Within WC, the (001) surface of SrZn [Pnma] (15.5 Å film) is found to have an electron work function of 2.71 eV.

the UMoC2 (001) surface [Pnma] (thickness t = 16.5 Å) was studied in DFT-HSE06, where its electron work function equals 5.01 eV.

the Sc6Au5Ag (010) surface [Cmmm] (thickness t = 14.3 Å) was studied in DFT-r2SCAN, where its electron work function equals 3.69 eV.

Within DFT-PBEsol, the Ca2FeN2 (001) surface [C2/m] (thickness t = 16.9 Å) (remark: not the ground state) is found to have an electron work function of 1.70 eV.

Within mBEEF, the Ir2Si (311) surface [Fm-3m] (thickness t = 11.8 Å) is found to have an electron work function of 5.06 eV.

Within r²SCAN+D3(BJ)-ATM, the Ti2Mo2Ru (110) surface [I4/mmm] (thickness t = 8.7 Å) is found to have an electron work function of 4.48 eV.

the Ba3Au4Cu2 (010) surface [C2/m] (thickness t = 6.9 Å) was studied in DFT-r2SCAN, where its electron work function equals 2.89 eV.

Within r²SCAN+rVV10, the (001) surface of Ta3WMo8 [Immm] (14.3 Å film) is found to have an electron work function of 4.18 eV.

Within DFT-HSE06, the AgCu2 (110) surface [I4/mmm] (thickness t = 3.8 Å) is found to have an electron work function of 4.45 eV.

The (100) surface of LaIrPdGa2 [P4/nmm] (8.5 Å film) was studied in r²SCAN+SOC, where its electron work function equals 3.80 eV.

Within EV93, a (110)-oriented film of HfTa2Mn3 (roughly 9 angstroms thick) is found to have an electron work function of 4.11 eV.

The (0001) surface of Ca2Pd6Sn [P-3m1] (17.9 Å film) was studied in DFT-HSE06 (remark: doubtful), where its electron work function equals 4.45 eV.

The (110) surface plane of SmH2 (samarium dihydride) [Fm-3m] (thickness t = 9.6 Å) was studied in DFT-r2SCAN, where its electron work function equals 2.05 eV.

Within rev-vdW-DF2, a (10-10) film of LaPtPdIn (about 8 Å thick, with Lu for the outermost La) is found to have an electron work function of 4.05 eV.

Within DFT (LDA), a (100)-oriented film of SrZn2Al2 (roughly 8 angstroms thick, using the ordered phase's crystallographic axes) is found to have an electron work function of 3.88 eV.

the Mg4Pt3 (0001) surface [R-3m] (thickness t = 14.1 Å) was studied in DFT-PBEsol, where its electron work function equals 3.33 eV.

Within SG4, a (101)-oriented film of Ta4FeRh (approximately 8 Å thick, with Ru on the outermost Fe sites) is found to have an electron work function of 4.40 eV.

the CaMgCu (100) surface [P4/nmm] (thickness t = 8.5 Å) was studied in r²SCAN+D3(BJ), where its electron work function equals 3.24 eV.

Within DFT-PBEsol, a (100)-oriented film of SrLa4Pt4 (roughly 10 angstroms thick, using the ordered phase's crystallographic axes) is found to have an electron work function of 3.06 eV.

The (101) surface of TaNb4Ru5 [P4/m] (11.2 Å film) was studied in HISS, where its electron work function equals 3.74 eV.

The (10-10) surface of Ti2ZnN [P63/mmc] (5.2 Å film) was studied in DFT-PBEsol, where its electron work function equals 3.88 eV.

Within DFT-PBEsol, the (001) surface of In2PSb [P21/m] (10.8 Å film) is found to have an electron work function of 4.12 eV.

A 2D form of MoVSeTe3 [C2/m] (4 ML) was studied in rVV10, where its electron work function equals 5.02 eV.

the MgAg2Cu (110) surface [Fm-3m] (thickness t = 6.7 Å) was studied in rev-vdW-DF2 (remark: doubtful: the k-mesh, or the interpolation on it, may be too coarse), where its electron work function equals 4.42 eV.